Simulation summary

With AM05, we obtain for PbZn$_4$S$_2$Te$_3$ [Cm, no. 8] (remark: doubtful: it includes the strain energy of another functional's geometry) an E$_f$ of -0.4 eV per atom.

With SevenNet-l3i5 (machine-learned potential), we obtain for Ru7Co [Fm-3m] (remark: without LO-TO splitting) a highest-frequency Γ mode without LO–TO splitting of 241 cm⁻¹.

With r²SCAN, we obtain for KAsHf2O6 [Amm2] (at 6 GPa) a mean atomic volume of 13 Å³/atom.

With r²SCAN, we obtain for W2Ir3Co3 [P-6m2] (+1.5% biaxial strain in the (11-20) plane) a net spin moment of 0.4 μB per atom.

Calculations on Mg$_2$CdZnO$_4$ [P3m1, no. 156] (+1.2% biaxial strain in the (0001) plane) with r²SCAN yield an electron band mass of 0.30 m0.

Calculations on zinc telluride [P6$_4$22, no. 181] (-3% biaxial strain in the (10-10) plane) with GW (G₀W₀@HSE06) yield a calculated smallest valence-to-conduction band gap at the same k-point of 1.461 eV. In the lab, unstrained ZnTe (cubic, F-43m) shows a band gap of 2.26 eV (300 K).

Calculations on Mo$_4$AlGeC$_2$ [P$\bar{6}$m2, no. 187] (-1.2% biaxial strain in the (10-10) plane) with GGA-PBEsol yield a density of states within about 0.2 eV of the Fermi energy of 0.546 states/eV per atom, a strain energy E$_s$ of 4.692 meV atom⁻¹ and an average in-plane stress (tensile positive) of -4.915 GPa.

Calculations on ZrNi$_2$As$_2$ [I4/mmm, no. 139] with HSE yield a calculated VBM–CBM gap of 0.0 eV.

With TASK, we obtain for H$_2$CdF$_4$ [C2/m, no. 12] (at 2.5 GPa) an electron band mass of 0.58 m0.

With PET-OMat-S (machine-learned potential), we obtain for Hf$_2$TiPd$_2$Ni$_2$Sb$_4$ [Pm, no. 6] an E$_f$ of -0.5 eV per atom.

Calculations on V$_5$W$_4$ [P$\bar{3}$m1, no. 164] with GGA-PBEsol yield a calculated VBM–CBM gap of 0.0 eV.

With r2SCAN+SOC, we obtain for Sc$_2$Pd$_2$Pb [P4/mbm, no. 127] (-1.5% biaxial strain in the (110) plane) (remark: doubtful) a density of states within about 0.2 eV of the Fermi energy of 0.438 states/eV per atom.

Calculations on Ba$_3$ScTi$_2$O$_9$ [P$\bar{3}$m1, no. 164] with GGA-PBEsol yield a density of states within about 0.4 eV of the Fermi energy of 0.561 states/eV per atom.

Calculations on CoNiAl$_2$ [Pmma, no. 51] with GGA-PBEsol yield a density of states within about 0.2 eV of the Fermi energy of 0.561 states/eV per atom.

Calculations on antifluorite magnesium germanide (on the lattice of Mg2Si) with r²SCAN yield a lowest Γ-point phonon frequency excluding acoustic modes (imaginary reported as negative) of 227.9 cm⁻¹.

Calculations on Co$_5$RuCu [I4mm, no. 107] with r²SCAN yield a calculated VBM–CBM gap of 0.0 eV.